Calculated properties

1. WMo₃S₇Se (space group Cm), neutral Se(S) (site 7 of 7), 24-atom cell: DFT (LDA) theoretical widest gap near the Fermi level 0.778 eV, theoretical gap between filled and empty levels 0.778 eV
2. scandium nickel antimonide ScNi₂Sb (space group P6₃/mmc), (101̄0) surface, 3.6 Å film: DFT-HSE06 work function 3.2 eV